## YMn3AlGa3O12 in R-3
hybrid DFT (HSE06) results
remark: not the ground state
calculated band gap: 4.5 eV

## Ta4GeSi in P4/mcc, (101) surface, 7.9 Å film
rev-vdW-DF2 results
calculated band gap: 0.0 eV

## barium palladium telluride Ba2PdTe in Imma, #74
hybrid DFT (HSE06) results
calculated band gap: 0.8 eV

## beryllium zinc telluride BeZnTe2 in Pmc21, #26, (010) surface plane, 14.3 Å thick layer
hybrid DFT (HSE06) results
calculated band gap: 2.6 eV